compound & symmetry & system & theory & remark & result \\
\hline
Na$_2$GeO$_3$ & Cm & point defect V$_{\mathrm{Na}}^{0}$, periodic cell with 36 atoms & DFT-PBEsol & doubtful: it relaxed to a cell whose proportions differ from the given one's by over 8% & net spin moment of the cell 1 μB; largest spin moment on one atom 0.150 μB \\
BaSrSnO4 & Cmc21 & - & SevenNet-l3i5 (machine-learned potential) & - & volume 16 Å³ per atom \\
Ba$_2$AgB$_2$O$_6$ & C2/m & point defect Ge$_{\mathrm{B}}$, substituted fraction x = 1/6 & DFT-PBEsol & - & substitution energy 2.4 eV \\
YLuO$_3$ & Cm & point defect N$_{\mathrm{O}}$ (site 7 of 9), substituted fraction x = 1/18 & DFT-PBEsol & - & substitution energy 5.7 eV \\